Calculated properties

With r2SCAN+D3(BJ)-ATM, we obtain for a neutral V_Sb center (8-fold site) in rhombohedral RbMg4Sb3 (R-3m) (32-atom simulation cell, with respect to the elemental phases) a formation energy of 3.47 eV.